Computed values

When Co2FePd in P4/mmm (using the FeCo2Ni cell parameters) is calculated with PBEsol+DMFT, the largest lasting moment of a d shell in the paramagnet is 1.973 μB and the largest instantaneous moment of a d shell is 2.441 μB.

When CrLa2MgO6 in R-3 is calculated with PBEsol+DMFT, the largest lasting moment of a d shell in the paramagnet is 1.940 μB and the largest instantaneous moment of a d shell is 2.282 μB.

We ran PBEsol+DMFT on Se8VW3 in P-6m2 ((10-10) in-plane biaxial strain of +1.6%) and found that its largest lasting moment of a d shell in the paramagnet is 0.601 μB, its largest instantaneous moment of a d shell is 1.888 μB and its mass enhancement of the quasiparticles is 1.547.

We ran PBEsol+DMFT on W2V2S5Te3 in P3m1 and found that its largest lasting moment of a d shell in the paramagnet is 0.679 μB, its largest instantaneous moment of a d shell is 1.927 μB and its mass enhancement of the quasiparticles is 1.613.

We ran PBEsol+DMFT on MnTiW2 in P4/nmm and found that its largest lasting moment of a d shell in the paramagnet is 0.171 μB, its largest instantaneous moment of a d shell is 1.909 μB and its mass enhancement of the quasiparticles is 1.145.

When B8FeMn in P2/m is calculated with PBEsol+DMFT, the largest lasting moment of a d shell in the paramagnet is 0.426 μB, the largest instantaneous moment of a d shell is 1.780 μB and the mass enhancement of the quasiparticles is 1.609.

When Co4Ga3Ge in R-3m (on the lattice of Co4Ga3Sn) is calculated with PBEsol+DMFT, the largest lasting moment of a d shell in the paramagnet is 0.376 μB, the largest instantaneous moment of a d shell is 1.409 μB and the mass enhancement of the quasiparticles is 1.704.

When technetium hexafluoride in R-3 (P = 2 GPa) is calculated with PBEsol+DMFT, the largest lasting moment of a d shell in the paramagnet is 0.864 μB and the largest instantaneous moment of a d shell is 1.651 μB.

We ran PBEsol+DMFT on CdMnSSe in Pmm2 (using the CdZnSSe cell parameters) and found that its largest lasting moment of a d shell in the paramagnet is 4.749 μB and its largest instantaneous moment of a d shell is 4.775 μB.

We ran PBEsol+DMFT on CoMnSn in I4mm and found that its largest lasting moment of a d shell in the paramagnet is 3.231 μB and its largest instantaneous moment of a d shell is 3.429 μB.

When hexagonal close-packed nickel is calculated with PBEsol+DMFT, the largest lasting moment of a d shell in the paramagnet is 0.334 μB, the largest instantaneous moment of a d shell is 1.042 μB and the mass enhancement of the quasiparticles is 2.316.

When Zr3TiN in Pm-3m is calculated with PBEsol+DMFT, the largest lasting moment of a d shell in the paramagnet is 0.443 μB, the largest instantaneous moment of a d shell is 1.694 μB and the mass enhancement of the quasiparticles is 1.215.

When divanadium nitride in I4_1/amd is calculated with PBEsol+DMFT, the largest lasting moment of a d shell in the paramagnet is 0.250 μB, the largest instantaneous moment of a d shell is 1.837 μB and the mass enhancement of the quasiparticles is 1.361.

We ran PBEsol+DMFT on Al3PtTi2 in R-3m and found that its largest lasting moment of a d shell in the paramagnet is 0.363 μB, its largest instantaneous moment of a d shell is 1.675 μB and its mass enhancement of the quasiparticles is 1.284.

We ran PBEsol+DMFT on WTiO4 in I41md (+2.4% biaxial strain in the (001) plane, other dimensions held) and found that its largest lasting moment of a d shell in the paramagnet is 0.101 μB, its largest instantaneous moment of a d shell is 1.220 μB and its mass enhancement of the quasiparticles is 1.056.

When Fe13CoIr2 in P4/mmm is calculated with PBEsol+DMFT, the largest lasting moment of a d shell in the paramagnet is 2.070 μB and the largest instantaneous moment of a d shell is 2.487 μB.

We ran PBEsol+DMFT on Co7Mn in Fm-3m ((001) in-plane biaxial strain of +1%) and found that its largest lasting moment of a d shell in the paramagnet is 2.240 μB and its largest instantaneous moment of a d shell is 2.847 μB.

We ran PBEsol+DMFT on Al3Ir2Mn in P4/mmm ((110) in-plane biaxial strain of -3.6%) and found that its largest lasting moment of a d shell in the paramagnet is 1.425 μB, its largest instantaneous moment of a d shell is 2.241 μB and its mass enhancement of the quasiparticles is 2.687.

We ran PBEsol+DMFT on CoFe3Ni7Pt in Pmmm and found that its largest lasting moment of a d shell in the paramagnet is 2.558 μB and its largest instantaneous moment of a d shell is 2.769 μB.

When ruthenium monoboride in P-6m2 is calculated with PBEsol+DMFT, the largest lasting moment of a d shell in the paramagnet is 0.055 μB, the largest instantaneous moment of a d shell is 1.508 μB and the mass enhancement of the quasiparticles is 1.124.

When molybdenum diphosphide in P6/mmm is calculated with PBEsol+DMFT, the largest lasting moment of a d shell in the paramagnet is 0.183 μB, the largest instantaneous moment of a d shell is 1.758 μB and the mass enhancement of the quasiparticles is 1.129.

We ran PBEsol+DMFT on Pt3PdNi4 in P4mm and found that its largest lasting moment of a d shell in the paramagnet is 0.504 μB, its largest instantaneous moment of a d shell is 1.068 μB and its mass enhancement of the quasiparticles is 1.796.

When Ti4CoAl3 in Cm is calculated with PBEsol+DMFT, the largest lasting moment of a d shell in the paramagnet is 0.245 μB, the largest instantaneous moment of a d shell is 1.675 μB and the mass enhancement of the quasiparticles is 1.268.

When CrI6Mn2 in C2/m ((001) in-plane biaxial strain of -0.5%) is calculated with PBEsol+DMFT, the largest lasting moment of a d shell in the paramagnet is 4.875 μB and the largest instantaneous moment of a d shell is 4.888 μB.